| formula | symmetry | system | observed | functional | remark | top optical phonon [cm-1] |
|---|---|---|---|---|---|---|
| Ti4LiCu | Cmmm | on the lattice of Zr4LiCu | - | PET-OMat-S (machine-learned potential) | without LO-TO splitting | 337 |
| Zn$_2$GeSiN$_4$ | I$\bar{4}$2m | - | - | PET-OMat-S (machine-learned potential) | without LO-TO splitting | 758 |
| KLiZnTe$_2$ | P3m1 | - | - | DFT (PBEsol) | without LO-TO splitting | 339 |
| Ti4ZrMo3C4 | R3m | - | - | PET-MAD-S 1.6 (machine-learned potential) | without LO-TO splitting | 744 |
| fluorite-type strontium dichloride | - | under uniaxial strain of -2.4% in the [110] direction, other dimensions fixed | - | HSE06+D3 | without LO-TO splitting | 192 |
| Al$_5$As$_3$O$_3$ | Pmm2 | - | - | SevenNet-0 (machine-learned potential) | without LO-TO splitting | 891 |
| Pb$_2$HgSSe$_2$ | P3m1 | - | - | N12 | without LO-TO splitting | 229 |
| La$_3$AuCu$_2$ | P4/mmm | - | - | HSE12 | without LO-TO splitting | 114 |
| Hf3SnO8 | Immm | - | - | r2SCAN meta-GGA | without LO-TO splitting | 792 |
| Hf2CuIn | P4/mmm | - | - | HISS | without LO-TO splitting | 154 |
| BaSr$_3$Ag$_4$In$_4$ | Pm | - | - | DFT (PBEsol) | without LO-TO splitting | 139 |
| Mg2CdZnO4 | P-42m | - | - | SevenNet-0 (machine-learned potential) | without LO-TO splitting | 500 |
| D022 tantalum trialuminide | - | - | - | PBEsol+SOC | without LO-TO splitting | 360 |
| GaAl3SbAs3 | R3m | -3.6% uniaxial strain along [1-100], other dimensions held | - | DFT (PBEsol) | without LO-TO splitting | 373 |
| ThSi2-type yttrium disilicide | I4$_1$/amd | - | - | r2SCAN meta-GGA | without LO-TO splitting | 428 |
| CdSiBi$_2$ | I$\bar{4}$2d | uniaxial strain ε = -2% along [100] | - | DFT (PBEsol) | without LO-TO splitting | 298 |
| CdZn6Se7 | R3m | - | - | r2SCAN meta-GGA | without LO-TO splitting | 244 |
| VIr | Pm-3m | - | - | HSE06 hybrid DFT | without LO-TO splitting | 198 |
| Hf$_3$RuIn$_2$ | P4/mmm | - | - | PET-OMAD-S (machine-learned potential) | without LO-TO splitting | 156 |
| Nb$_4$B$_2$SnS | P$\bar{6}$m2 | - | - | DFT (PBEsol) | without LO-TO splitting | 662 |
| Y2TiNbGe2 | P-4m2 | - | - | PET-OMat-S (machine-learned potential) | without LO-TO splitting | 258 |
| RbKAuBi | Ama2 | - | - | DFT (PBEsol) | without LO-TO splitting | 152 |
| rhombohedral bismuth iron oxide | R3c | under biaxial strain of -2% in the (0001) plane | unstrained BiFeO3 (R3c): highest zone-centre phonon = 598.84 cm⁻¹ (E mode, highest Raman-active mode) | MACE-MPA-0 (machine-learned potential) | without LO-TO splitting | 515 |
| CaZrP2O8 | C2/m | - | - | MACE-MPA-0 (machine-learned potential) | without LO-TO splitting | 1149 |